First-principles data

According to DFT-r2SCAN, Mg₂YAs₂(101̄1) (space group P3̄m1) (slab thickness = 13.1 Å) has a density of states within about 0.2 eV of the Fermi level of 0.330 states/eV per atom.